DFT results

compound; symmetry; functional; remark; mixing enthalpy with respect to P4/mmm In6GaBi and P4/mmm Sn6GaBi [meV atom⁻¹]
BiGaSn2In4; No. 115; GAM; doubtful: it includes the strain energy of another functional's geometry; 12.42